First-principles data

Q: What does DFT-PBEsol give for V2AlC MAX phase (space group P63/mmc) (-1% biaxial strain in the (0001) plane)?
A: The V/N is 11.6 A^3/atom.

Task: estimate the DFT-r2SCAN result for Pd4SiGe (space group P-6m2).
Answer: V/N 14.5 A^3/atom

Q: What does DFT (LDA) give for Zr2CN (space group P4/mmm) (uniaxial strain ∥ [100]: +2.25%)?
A: The V/N is 12.2 A^3/atom.

Task: estimate the DFT (LDA) result for MnFe2Ni3 (space group P2/m) (-0.75% (001) biaxial strain).
Answer: net magnetization 1.24 μ_B/atom